DFT results

V5MgO12 [P1] by r2SCAN+U => total magnetic moment per atom 0.17 Bohr magnetons per atom
EuLi2SiO4 [P3_121] by DFT (r2SCAN) => total magnetic moment per atom 0.88 Bohr magnetons per atom
CrRbF5 [Pmc2_1] by r2SCAN+U => total magnetic moment per atom 0.00 Bohr magnetons per atom
Sn2FeMgO6 [P1] by r2SCAN+U => total magnetic moment per atom 0.00 Bohr magnetons per atom
YbBaSi4N7 [P6_3mc] by DFT (r2SCAN) => total magnetic moment per atom 0.08 Bohr magnetons per atom
FeScF6 [R-3] by r2SCAN+U => total magnetic moment per atom 0.00 Bohr magnetons per atom
1T-lithium titanium disulfide [P-3m1] by DFT (r2SCAN) => total magnetic moment per atom 0.22 Bohr magnetons per atom
IrSrBa2O6 [Fm-3m] by DFT (r2SCAN) => total magnetic moment per atom 0.00 Bohr magnetons per atom
MnMg4Te4Se [I-4] by r2SCAN+rVV10 => total magnetic moment per atom 0.00 Bohr magnetons per atom
Ir2Ba5O10 [C222_1] by DFT (r2SCAN) => total magnetic moment per atom 0.00 Bohr magnetons per atom
gadolinium oxytelluride [I4/mmm] by DFT (r2SCAN) => total magnetic moment per atom 0.00 Bohr magnetons per atom
low-temperature chromium(III) iodide by r2SCAN+U+rVV10 => total magnetic moment per atom 0.75 Bohr magnetons per atom; vs measured: saturation moment per atom 0.775 μB (BiI3 type)